Computed values

r2SCAN predicts that monoclinic Te7Y5 (C2/m, #12) has a shear modulus of 25 GPa and a modulus of elasticity in tension of 61 GPa. r2SCAN+rVV10 predicts that cubic Ag3S4V (P-43m, #215) has a shear modulus of 9 GPa and a modulus of elasticity in tension of 24 GPa.